First-principles data

compound & symmetry & measured & theory & remark & enthalpy of formation [eV atom⁻¹] \\
\hline
Mn6GaGe & P-6m2 & - & MACE-MPA-0 (machine-learned potential) & - & -0.09 \\
FeZnTi2O6 & R3, no. 146 & - & DFT-PBEsol & - & -2.33 \\
Mo3Hf2Ta3C8 & P2/m, no. 10 & - & MACE-MPA-0 (machine-learned potential) & - & -0.49 \\
V2MoTiN4 & P-6m2 & - & DFT-PBEsol & - & -1.17 \\
Ti6Nb3FeCo2 & Cmmm & - & DFT-PBEsol & - & -0.19 \\
Bi2S2Te & R3m & - & DFT (LDA) & - & -0.38 \\
MnTiF6 & R-3, no. 148 & - & DFT-r2SCAN & - & -3.42 \\
AgSbS2 & P4mm, no. 99 & AgSbS2 (phase not stated): formation enthalpy -103 kJ/mol (298 K, EMF) & RPA@r²SCAN & - & -0.25 \\
PbCd4Se5 & I4/mmm & - & DFT-HSE06 & doubtful: it includes the strain energy of another functional's geometry & -0.58 \\
ReW3S7Te & P3m1, no. 156 & - & DFT-r2SCAN & doubtful: it includes the strain energy of another functional's geometry & -0.62 \\
Sc4PtNi2Ge & R-3m, no. 166 & - & r²SCAN+rVV10 & - & -0.78 \\
PbSnSeTe & P6_3mc, no. 186 & - & DFT-HSE06 & doubtful: it includes the strain energy of another functional's geometry & -0.28 \\
Sc3TiSn2N2 & P3m1, no. 156 & - & vdW-DF3-opt2 & - & -1.39 \\
PdAuAl2 & C2/m, no. 12 & - & r²SCAN+rVV10 & doubtful: it includes the strain energy of another functional's geometry & -0.59 \\
Rb3NaAu2Sb2 & Pm, no. 6 & - & DFT-HSE06 & doubtful: it includes the strain energy of another functional's geometry & -0.50 \\
HfZrTi2O8 & Pm, no. 6 & - & DFT-PBEsol & - & -3.30 \\
Sn3SeTe2 & I4/mmm, no. 139 & - & DFT-r2SCAN & - & -0.29 \\
TiZr2C2 & Immm, no. 71 & - & DFT-HSE06 & - & -0.80 \\
BiSeCl & P2_1/m, no. 11 & - & r²SCAN+D3(BJ) & - & -0.77 \\
ZnGa2Se4 & R3m & - & rev-vdW-DF2 & - & -0.50 \\
wolframite-type NiMoO4 & P2/c & NiMoO4 (C2/m): formation enthalpy -251.3 kcal/mol, or -1.816 eV/atom (298 K) & DFT-r2SCAN & - & -1.88 \\
MgZn2Te3 & Cc, no. 9 & - & DFT-HSE06 & - & -0.74 \\
Be4CdSnS6 & P2/m, no. 10 & - & DFT-HSE06 & doubtful: it relaxed to a cell whose proportions differ from the given one's by over 8% & -0.48 \\
CeAgAuGa2 & P4/nmm & - & SevenNet-0 (machine-learned potential) & - & -0.44 \\